[r²SCAN] BaCa2In6O12 in P-6, #174: mean phonon frequency (Ba) = 104 cm-1, mean phonon frequency (Ca) = 225 cm-1, mean phonon frequency (In) = 174 cm-1, mean phonon frequency (O) = 396 cm-1
[r²SCAN] CaMg2MoN4 in Pmn21, #31: powder d = 4.67 pm/V, largest d with pump and harmonic polarised alike = 6.26 pm/V, Miller ratio = 0.077 pm/V
[r²SCAN] Lu2GeO5 in P21/c, #14: electronic permittivity = 3.68, ionic permittivity = 8.26, refractive index = 1.92, birefringence = 0.056, reflectance below the gap = 0.099, electronic polarisability = 11.6 Å³ per formula unit
[HSE06+SOC] AgHgPS4 in Pc, holes: Seebeck coefficient at 900 K (doping 1e+18 per cm³) = 687 μV/K, Seebeck coefficient at 900 K (doping 1e+19 per cm³) = 489 μV/K, Seebeck coefficient at 900 K (doping 1e+20 per cm³) = 296 μV/K, Seebeck coefficient at 900 K (doping 1e+21 per cm³) = 129 μV/K
[r²SCAN] HfW2O8 in P213, #198 (remark: signs depend on the cell's orientation): ions' part of the Pockels coefficient (r41) = -0.44 pm/V
[r²SCAN] Ca2LaSbO6 in P21/c (remark: without LO-TO splitting): highest zone-center phonon = 693 cm⁻¹
[r²SCAN] HoPdSn in Pnma, #62: superconducting temperature at other mu star without 4f moments (0.10) = 0.76 K, superconducting temperature at other mu star without 4f moments (0.16) = 0.17 K
[HSE06+SOC] SrMg2BiSb in P3m1, electrons: highest power factor over relaxation time (300 K) = 16 ×10¹⁰ W/(m K² s), highest power factor over relaxation time (600 K) = 43 ×10¹⁰ W/(m K² s), highest power factor over relaxation time (900 K) = 70 ×10¹⁰ W/(m K² s)